First-principles data

[HSE] V₂MoRu₃ (P4/mmm), neutral antisite vanadium on the ruthenium sublattice (14-fold site), 24-atom supercell: average DOS within approximately ±0.4 eV of the Fermi level = 0.526 states/eV per atom
[r2SCAN+SOC] Ta₂MoN₃ (Pmc2₁), neutral nitrogen vacancy (next to 2 Mo and 3 Ta), 24-atom supercell: average DOS within approximately ±0.4 eV of the Fermi level = 0.387 states/eV per atom